Computed values

SCAN gives HfWO5 (hafnium tungsten oxide) (C2) (remark: doubtful: it includes the strain energy of another functional's geometry) a formation energy of -2.90 eV per atom.

r2SCAN meta-GGA predicts that Ag2ZnGeH8 (P3m1) has a formation energy of 0.42 eV per atom.

SCAN predicts that TiVO4 (titanium vanadium oxide) (Pmn21) (remark: doubtful: it includes the strain energy of another functional's geometry) has a formation energy of -2.94 eV per atom.

DFT (PBE) gives TaNb2P3 (P-6m2) (remark: doubtful) a formation energy of -1.01 eV per atom.

DFT (PBEsol) predicts that Ag2Cl3 (R-3c) has a formation energy of -0.43 eV per atom.

Experiment gives CaB6 (Pm-3m) a formation enthalpy of -28.6 kcal/mol, or -0.177 eV/atom (298 K). DFT (PBEsol) gives calcium boride (Pm-3m) a formation energy of -0.39 eV per atom.

DFT (PBEsol) predicts that Cd3Mg3SeTe5 (Cm) has a formation energy of -0.65 eV per atom.

MACE-MPA-0 (machine-learned potential) predicts that TiMoRu6 (P-6m2) has a formation energy of -0.14 eV per atom.